Computed values

Crystal; Symmetry; Functional; Remark; Energy of mixing from Ba2BiNbO6 and Sr2BiNbO6 in the I4/m structure [meV/atom]
BaBiNbO6Sr; I-4; GGA-PBEsol; doubtful: the cell and its end members may not have kept one structure; 0.436